Simulation summary

Within revPBE+D3, ZnCdSeS (Pm) (remark: doubtful: it includes the strain energy of another functional's geometry) is found to have a Zn2SeS–Cd2SeS mixing energy (Pmn21 endmembers as reference) of 8.169 meV/atom.